Calculated properties

| crystal | space group | theory | volume [Å³/atom] |
|---|---|---|---|
| Nb3Sb2 | #139 | DFT (r2SCAN) | 21 |
| Nb3BaTe3 | #11 | r2SCAN+rVV10 | 28 |